Simulation summary

crystal	symmetry	system	functional	remark	calculated widest gap near the Fermi level [eV]	calculated gap between filled and empty levels [eV]
La2ScFeO6	P-1, triclinic	neutral V_La, 30-atom simulation cell	DFT-PBEsol	not the ground state; doubtful	0.840	0.000